First-principles data

We ran r2SCAN+SOC on a neutral carbon interstitial defect (C_i) in intermetallic Mg6GaSn (P4/mmm, No. 123) (32-atom host supercell) and found that its mean density of states in a window of roughly ±0.4 eV centred on E_F is 0.343 states/eV per atom.
We ran GGA-PBEsol on a platinum-for-silver substitution (Pt_Ag) in intermetallic Ag4Zn (C2/m, No. 12) (1-in-24 replacement) and found that its mean density of states in a window of roughly ±0.4 eV centred on E_F is 0.276 states/eV per atom.